Calculated properties

According to transition-state theory on optB88-vdW//r²SCAN+rVV10, the reaction Hacac → C5H7O2* + H* (by C-H scission; Hacac = acetylacetone (enol)) on clean (0001) surface of ruthenium (1.01 nm² supercell, gas pressure 10 Pa) (remark: r2SCAN+rVV10 missed its lab check on sticking probabilities) has a base-10 logarithm of the per-site net rate in s⁻¹ at 150 °C, assuming no competing reactions of 4.4, a base-10 logarithm of the per-site net rate in s⁻¹ at 250 °C, assuming no competing reactions of 4.4, a base-10 logarithm of the per-site net rate in s⁻¹ at 350 °C, assuming no competing reactions of 4.3 and a base-10 logarithm of the per-site net rate in s⁻¹ at 450 °C, assuming no competing reactions of 4.3.
According to rev-vdW-DF2 on r²SCAN+rVV10 geometries, the reaction Si-O + H2O → Si-OH + H-O of one molecule with one Si-O bond in vitreous Si₂N₂O (a single 1.63 Å bond, picked for its low TS energy, between the attacked Si (bound to 3 O, 1 N) and the leaving O (bound to 2 Si, bond angle 120°)) (remark: barely checked against measurements; a learned potential made the glass; probably about 0.2 eV too low, to judge by coupled cluster on molecules; the attacked bond doesn't fully break) has a ΔE‡ (relative to the separated gas molecule and glass) of -0.05 eV and an activation energy relative to the molecule's lowest-energy state next to the bond of 0.55 eV.
According to PBE0-D3(BJ), the gas-phase reaction VBr4 + H2O → VBr3(OH) + HBr (remark: not checked against measurements) has a reaction enthalpy ΔH_r at T = 298 K of 16.9 kJ mol⁻¹ and a reaction entropy at a temperature of 298 K and a pressure of 1 bar of 17 J/(mol K).
According to PW6B95-D3(BJ)//ωB97X-D3(BJ), the reactant complex of the gas-phase ligand exchange RuF5 + SiH2Cl2 → RuClF4 + SiH2ClF (quartet) (remark: not checked against measurements) has a relative enthalpy at 298 K (vs. separated reactants) of -83.7 kJ mol⁻¹.
According to transition-state theory on r²SCAN+rVV10, the reaction SiMe3(NMe2) → SiMe3* + NMe2* (with further changes of bonds; SiMe3(NMe2) = (dimethylamino)trimethylsilane) on hydroxylated (0001) face of hexagonal La₂O₃ at an areal OH density of 10.0 nm⁻² (1.20 nm² supercell, gas pressure 10 Pa) (remark: this method missed its lab check on sticking probabilities; the slab has a lower form; the surface has many forms, and lower ones may exist; with estimated vibrations) has a log10(A / s⁻¹) for the reaction from the adsorbed state at 250 °C of 10.6 and a log10 of the first-order rate constant for reaction of the adsorbed species, in s⁻¹, at 250 °C of 0.7.
At the r²SCAN ΔSCF on r²SCAN+rVV10 geometries level, a surface Al atom (bonded to 3 N, and to C of the adsorbate; 0.1 Å below the adsorbate-free surface's top heavy atom) beside intact adsorbed MgCp2 on clean (101̄0) surface of AlN (1.08 nm⁻² coverage) (remark: its lab check passed, but had no case like this; partly dissociated, with a bond stretched by over 18%) shows an E_B(Al 2p3/2) − E_B(substrate Al 2p3/2) of 0.82 eV, a ΔBE_initial(Al 2p3/2) vs. substrate peak of 0.85 eV and a relaxation contribution to the Al 2p3/2 chemical shift with respect to the substrate peak of -0.03 eV.
At the transition-state theory on rev-vdW-DF2//r²SCAN+rVV10 level, the reaction Ru(EtCp)(dmpd) → Ru(dmpd)* + EtCp* (Ru(EtCp)(dmpd) = (2,4-dimethylpentadienyl)(ethylcyclopentadienyl)ruthenium) at a full inhibitor layer of butylphosphonic acid (bound by BuPO3H2 → PC4H10O3* + ½ H2; 5.6 per nm²), less one molecule per cell, on bare TiN(100) slab (1.78 nm² supercell, gas pressure 10 Pa) (remark: not checked against measurements; a surface atom is drawn up, over an unknown barrier; from a constrained structure, not a true saddle; its electronic state is in doubt; the final products' energy is unknown; the top may be a constrained point on the way into the layer; with estimated vibrations) shows a base-10 logarithm of the per-site net rate in s⁻¹ at 150 °C, assuming no competing reactions of -97.3, a base-10 logarithm of the per-site net rate in s⁻¹ at 250 °C, assuming no competing reactions of -79.0 and a base-10 logarithm of the per-site net rate in s⁻¹ at 350 °C, assuming no competing reactions of -66.5.
At the PBEsol on r²SCAN+rVV10 geometries level, a free-standing (110) slab of polar orthorhombic (Pca21) Hf₀.₅Zr₀.₅O₂ with 6 cation layers (polar c axis, layer-by-layer Hf/Zr ordering, no adsorbates) (remark: not checked against measurements) shows a γ_surf (mean of both faces) of 1.57 J/m^2, an energy difference E − E_m (m: bulk monoclinic P21/c phase) of 658.6 meV per cation, an energy of the parent bulk crystal relative to the bulk monoclinic (P21/c) phase of 55.8 meV per cation and an abs. face-to-face vacuum-level offset of 0.00 eV.
According to r²SCAN-D4/SMD//B3LYP-D4, the aqueous Si(OSiH₃)₂(OH)–F + H2O reaction (Si–F cleavage assisted by HF, cluster model of fluorinated SiO₂) (microsolvated by 3 extra waters, 1 mol/L etchant, associative route) (remark: this method missed its lab check) has a free energy of activation ΔG_act (25 °C, max. rise from reactants or any prior minimum) of 67.8 kJ mol⁻¹ and a log10 of the per-bond transition state theory rate in s⁻¹ at 25 °C in 1 M etchant of 0.9.
At the PBEsol on r²SCAN geometries level, Al on Ti's site (in the electrode's outer plane; nearest its centre are Al at 0.0 Å, O at 1.9 Å and C at 2.1 Å) in a stack of amorphous HfO2 between Ti3AlC(001) electrodes (remark: atoms' shifts narrowly missed their lab check; one small model of the interface; the stack's own moments are left out) shows an initial-state Al 2p binding energy shift due to the defect, for a single atom 3.1 Å from the defect centre of -0.06 eV, an initial-state Hf 4f binding energy shift due to the defect, for a single atom 3.3 Å from the defect centre of 0.06 eV, an initial-state O 1s binding energy shift due to the defect, for a single atom 3.5 Å from the defect centre of 0.00 eV, an initial-state O 1s binding energy shift due to the defect, for a single atom 3.6 Å from the defect centre of -0.09 eV, an initial-state Ti 2p binding energy shift due to the defect, for a single atom 3.7 Å from the defect centre of 0.00 eV and an initial-state Hf 4f binding energy shift due to the defect, for a single atom 3.7 Å from the defect centre of 0.04 eV.
At the r²SCAN+rVV10 level, w-ZnO:Cd with Cd at 8.33% of cation sites (fully relaxed, single Zn₄₄Cd₄O₄₈ SQS, single domain) shows a clamped-ion term e33^(0) of -0.68 C/m2, an e33, ionic part of 2.05 C/m2 and a frozen-ion elastic constant C33 of 302 GPa.
At the DFT (LDA) level, polar orthorhombic (Pca21) ZrO₂ with 12.5% Ge on the cation sites, the dopants filling adjacent cation planes in turn, normal to the a axis (0 GPa, relaxed Zr₂₈Ge₄O₆₄ supercell, single domain, 1-axis on the long axis, 3-axis on the polarization vector as defined from cubic fluorite) (remark: not checked against measurements) shows an elastic tensor component C44 of 85 GPa, an elastic tensor component C55 of 74 GPa and an elastic tensor component C66 of 114 GPa.